hexagonal lanthanum oxide in P-3m1, No. 164, titanium on the lanthanum site, charge +2, spin 1/2, about Cs symmetry, nucleus: La with 7 O at 2.34 to 2.80 Å, 2.8 Å from the atom with the most spin, mean of 2 alike by DFT-HSE06 (remark: the isotropic part lacks core polarization) => isotropic hyperfine constant a_iso of ¹³⁹La -11.0 MHz, b(¹³⁹La) (A∥ = a_iso + 2b) -1.00 MHz